DFT results

Crystal; Space group; Case; Functional; Calculated min. direct gap [eV]
Rb2CaCl2I2; I4/mmm; (100) surface, 13.3 Å film; HSE06 hybrid DFT; 4.641